Computed values

Compound; Case; Method; Remark; Result
elementary step BH₃* + Cl* ⟶ BH₂* + HCl* on Cl-precovered Mo(110) at 8.9 Cl per nm²; slab cell with a surface area of 1.12 nm²; harmonic transition-state theory on RPBE//rev-vdW-DF2; the layer rearranges into a higher form than its reference, and a lower one may exist; "base-10 logarithm of the per-site forward rate constant in s⁻¹ at 200 °C and unit coverages 6.0; base-10 logarithm of the per-site forward rate constant in s⁻¹ at 300 °C and unit coverages 7.3; base-10 logarithm of the per-site forward rate constant in s⁻¹ at 400 °C and unit coverages 8.3; common logarithm of the rate constant of the back reaction in s⁻¹ per site, at 300 °C and unit coverages 1.1"
the reaction Si(CH3)(OC(CH3)(CHC(CH3)(O)))* → acac* + SiCH3* on Ru(0001); acac: acetylacetonate; harmonic transition-state theory on RPBE//rev-vdW-DF2; -; "lg(k_fwd/s⁻¹) at 200 °C 9.1; lg(k_fwd/s⁻¹) at 300 °C 9.9; lg(k_fwd/s⁻¹) at 400 °C 10.5; common logarithm of the rate constant of the back reaction in s⁻¹ per site, at 300 °C and unit coverages 7.8"
elementary step Si₂H₆(ad) → SiH₃SiH₂(ad) + H(ad) on acac-modified Rh(111) (ligand density 1.9 nm⁻²); 1.57 nm² cell, acac: acetylacetonate; harmonic transition-state theory on r²SCAN+rVV10//rev-vdW-DF2; "the same calculation in rev-vdW-DF2 missed its lab check on clean surfaces' barriers; an adsorbed state may be short-lived; only a state on top of the layer, and a chemisorbed one may have been missed; it may split as it lands; the saddle is mainly another motion than the bond's breaking; the slab's lower magnetic state isn't used"; "lg(k_fwd/s⁻¹) at 200 °C 7.8; lg(k_fwd/s⁻¹) at 300 °C 8.3; lg(k_fwd/s⁻¹) at 400 °C 8.7"